At the r2SCAN meta-GGA level, a neutral Ge-on-Sn antisite in Sn2GeSi5 (Cmm2) (32-atom cell) shows a mean outward relaxation of the nearest neighbours around the defect of -0.134 Å and a largest atomic shift in the host crystal of 0.137 Å. According to DFT (PBEsol), a γ-TaNO(001) slab (19.2 Å film) has an ionisation energy of 6.10 eV. According to DFT (PBEsol), a monoclinic Ta<sub>3</sub>Ge<sub>4</sub>Si<sub>2</sub>(001) slab (C2, #5) (6.7 Å film) (remark: doubtful) has a density of states N(E) averaged over approximately E<sub>F</sub> ± 0.2 eV of 0.695 states/eV per atom. According to PET-OMat-S+D3(BJ) (machine-learned potential), Sb<sub>Si</sub> (6-fold site) in rhombohedral SnGe<sub>3</sub>Si<sub>2</sub>N<sub>8</sub> (R3m, #160) (1 in 4) has a substitutional energy of 3.75 eV. At the r2SCAN meta-GGA level, N<sub>O</sub> in rutile RhO<sub>2</sub> (1 in 16) shows a substitutional energy of 2.47 eV. According to revPBE+D3(BJ), a NaCl-type SrS(110) slab (16.9 Å film) has a surface energy σ of 1.14 J/m². At the PBE+D3 level, MgCdSe2 (I-42d) shows an average volume per atom of 27.6 Å3/atom. According to DFT (PBEsol), a hexagonal CsVBr<sub>3</sub>(11-20) slab (P6<sub>3</sub>/mmc, #194) (14.9 Å film) (remark: not the ground state) has a surface energy σ of 0.14 J/m². According to RPBE+D3, C<sub>N</sub> (next to 1 Ge and 2 Si) in hexagonal ordered Ge<sub>1.5</sub>Si<sub>1.5</sub>N<sub>4</sub> (P-6, #174) (6.25% C) has a total magnetic moment per cell of 1 μ_B and a largest atomic spin magnetic moment of 0.237 μ_B. According to DFT (PBEsol), a tetragonal CdO(001) slab (P4<sub>2</sub>/mnm, #136) (5.4 Å film) has an ionisation energy of 5.55 eV. According to DFT (PBE), a (0001)-oriented film of Pb (about 12 Å thick, with In for the outermost Pb) has an average nearest-neighbor distance of 3.510 Å, a separation of the outermost nuclei along the surface normal of 8.618 Å and a nearest-neighbor distance between a substituted site and the rest of the film of 3.510 Å. At the rVV10 level, the (111) surface of fluorite-type CoSi2 (Fm-3m) (12.4 Å film) (remark: doubtful: it includes the strain energy of another functional's geometry) shows a surface energy σ of 1.55 J/m².